DFT results

NiPd4Ru (space group Amm2, No. 38) | vdW-DF2 | V/N: 16.0 A^3/atom
CsF6MnV (space group P312, No. 149) | MACE-MPA-0 (machine-learned potential) | V/N: 21.1 A^3/atom
NiAlSn (space group F-43m) | PBEsol | heat of formation: -0.39 eV atom⁻¹
Cd2RhV5 (space group P-4m2, No. 115) | PBEsol | V/N: 14.5 A^3/atom
AgPdSc2 (space group Fm-3m, No. 225) | PET-OMat-S (machine-learned potential) | Hill shear modulus: 25.77 GPa | Young's modulus E in the Hill approximation: 70.79 GPa | elastic constant C11: 110.7 GPa | elastic constant C12: 84.21 GPa | elastic constant C44: 40.12 GPa | isotropic Poisson ratio (VRH): 0.373
Ge2HgNi8Zn5 (space group Cmmm, No. 65), +0.8% biaxial strain in the (001) plane | r²SCAN | a: 6.498 Å | cell length b: 10.98 Å | lattice parameter c: 5.508 Å | mass density: 9.656 g cm⁻³ | mean nearest-neighbour distance: 2.482 Å | shortest Ni–neighbor distance in the first coordination shell: 2.450 Å
Au6MgPd (space group I4/mmm, No. 139) | EAM (force field) | V/N: 17.0 A^3/atom
C3H5N3O8 (space group Cmc21, No. 36), at 8 GPa | r2SCAN+D4 (remark: doubtful) | reciprocal of the direction-averaged inverse hole effective mass: 3.869 m0
C12H10I2CdN2O4 (space group P-1, No. 2) | OFR2 | conduction-band effective mass: 3.57 m0
MoNb2S8Ta (space group P-6m2, No. 187), +3% uniaxial strain along [1-100] | r2SCAN+D3(BJ) | a: 3.354 Å | lattice parameter c: 24.37 Å | mass density: 5.130 g cm⁻³ | mean nearest-neighbour distance: 2.452 Å | shortest Mo–neighbor distance in the first coordination shell: 2.427 Å | maximum first-shell bond length around molybdenum: 2.460 Å
Cs2NaScCl6 double perovskite (space group Fm-3m), -1% biaxial strain in the (001) plane | HSE06 | mass density: 3.091 g cm⁻³ | mean nearest-neighbour distance: 2.761 Å | shortest Sc–neighbor distance in the first coordination shell: 2.485 Å | maximum first-shell bond length around scandium: 2.498 Å | (001) out-of-plane strain: 0.614 %
rock salt OSr, +1% biaxial strain in the (110) plane | r²SCAN | reciprocal of the direction-averaged inverse hole effective mass: 1.004 m0 | strain energy per atom: 1.860 meV atom⁻¹ | avg. in-plane stress (+ = tension): 1.862 GPa